According to r2SCAN + T-matrix and Boltzmann transport, the point defect La(C) in 4H-silicon carbide (P6_3mc, No. 186) (4H stacking, hexagonal C position, Q = +3, La relaxed off-centre, free-carrier scattering not included, orientation-averaged) (remark: this method missed its lab check on dopants that give free carriers; the defect's scattering is probably a little low) has a lattice contribution to the thermal conductivity at 300 K with 1 × 10¹⁷ defects per cm³ of 423 W/m-K, a κ_ph (T = 300 K, n_def = 1 × 10¹⁸ cm⁻³) of 387 W/m-K, a κ_ph (T = 300 K, n_def = 1 × 10¹⁹ cm⁻³) of 258 W/m-K and a κ_latt(300 K) at a defect concentration of 1×10²⁰ cm⁻³ of 100 W/m-K.